Computed values

A Be dopant on a C site (BeC) in 4H-carborundum (4H structure, charge state -2, at the carbon site coordinated by 4 silicon atoms at 1.89 Å) was studied in r2SCAN meta-GGA (remark: such values missed their lab check; metastable, as the same atoms form a lower defect; the frozen core may make Si's shifts 10 to 20% too large), where its initial-state Si 2p core-level binding-energy shift relative to the perfect crystal, averaged over 3 atoms 1.9 Å from the defect center equals -2.01 eV, its initial-state chemical shift of the silicon 2p binding energy for one atom 2.0 Å from the centre of the defect, referenced to the perfect lattice equals -1.94 eV and its initial-state chemical shift of the silicon 2p binding energy for one atom 3.1 Å from the centre of the defect, referenced to the perfect lattice equals -0.68 eV.